First-principles data

Compound	Space group	Theory	Voigt-Reuss-Hill Poisson ratio ν_VRH	Longitudinal wave speed cL in a polycrystal [km/s]	vt (polycrystal) [km/s]	θD from elastic constants [K]
Mg2Sc2Co	I4/mmm, #139	DFT (PBEsol)	0.318	5.101	2.635	326.5
TiTaNbCo	F-43m, #216	hybrid DFT (HSE06)	0.335	5.129	2.556	344.6
Hf7AlN2	Fm-3m, #225	DFT (r2SCAN)	0.304	4.564	2.422	309.6
double perovskite Ba2ZnMoO6	-	DFT-LDA	0.310	5.952	3.124	445.9